1. Ag₂Au₉Ca₃ (space group Immm): r2SCAN reflectance at a wavelength of 450 nm 47 %, reflectance at a wavelength of 550 nm 59 %, reflectance at a wavelength of 633 nm 67 %, reflectance at a wavelength of 650 nm 69 %
2. Au₂Ca₃Zn₄ (space group C2/m): r2SCAN visible light transmission (VLT) through a 10 nm film 44 %, hyperbolic bandwidth 0.00 eV, absorptive part ε_2 of the interband dielectric function averaged from 800 to 2500 nm 22